Compound  Space group  System  Method  Result
Cs2KInSb2  Ibam  121Sb Mössbauer spectrum  r2SCAN+rVV10  isomer shift against InSb (Sb) 0.44 mm/s; quadrupole coupling (Sb) 11.42 mm/s; field gradient Vzz (Sb) -26.1 ×10²¹ V/m²; field gradient's asymmetry (Sb) 0.16
Cu1 O1 Sc1 Se1  P222₁, orthorhombic  -  r²SCAN  formation energy -1.9 eV/atom